Computed values

Calculations on LiIrGa2 [Fm-3m] with PBEsol + Boltzmann transport with electron-phonon scattering (remark: the same calculation in r2SCAN missed its lab check on Hall coefficients for a constant mean free path) yield a weak-field ordinary Hall coefficient at 295 K of 1.09 ×10⁻¹⁰ m³/C and a lattice-scattering-limited Hall mobility at 295 K of 6.5 cm²/Vs.
With r2SCAN + Boltzmann transport with a constant relaxation time, we obtain for Mo3S3Br [R-3] (r2SCAN structure) (remark: this method missed its lab check on Hall coefficients for a constant mean free path; a component's sign depends on the scattering that is assumed) an ordinary low-field Hall coefficient R_H for B ∥ a at 295 K (negative for electrons) of 4.47 ×10⁻¹⁰ m³/C, a low-field ordinary Hall coefficient R_H at 295 K for B ∥ c of 2.51 ×10⁻¹⁰ m³/C and an orientation-averaged normal Hall coefficient at 295 K (low field, negative for n-type conduction) of 3.82 ×10⁻¹⁰ m³/C.